formula	symmetry	theory	min. optical phonon freq. at Γ (imag. as negative) [1/cm]
Cd5SeTe4	R3m	Stillinger-Weber (force field)	31.03
Sc5InN6	Cmmm	SevenNet-l3i5 (machine-learned potential)	146.0